Computed values

[r²SCAN+rVV10] Cu monomer on a monolayer of Pt strained pseudomorphically to Ru(0001) (remark: the added element's arrangement is assumed): distance to the closest Pt atom at the energetically most favorable site = 2.49 Å, height h at the preferred adsorption site, above the top atom of the clean surface = 1.93 Å, Bader charge q in the most favorable site = 0.37 e, unsigned Hirshfeld spin moment of the adatom in its ground-state adsorption site = 0.00 μ_B, energy cost of moving from the fcc to the hcp hollow = 0.019 eV
[r²SCAN+rVV10] Mo monomer on a monolayer of Pt strained pseudomorphically to Ir(111) (remark: functionals disagree on its spin; the added element's arrangement is assumed): distance to the closest Pt atom at the energetically most favorable site = 2.59 Å, height h at the preferred adsorption site, above the top atom of the clean surface = 2.09 Å, Bader charge q in the most favorable site = 0.82 e, unsigned Hirshfeld spin moment of the adatom in its ground-state adsorption site = 3.38 μ_B, energy cost of moving from the fcc to the hcp hollow = 0.020 eV
[PBEsol] a single Co adatom at a B step (with a triangular microfacet) of Pt(111): d(Pt)_min at the bottom of the step = 2.41 Å, Bader charge at the foot of the step = 0.54 e, magnitude of the Hirshfeld-partitioned spin moment at the step foot = 2.18 μ_B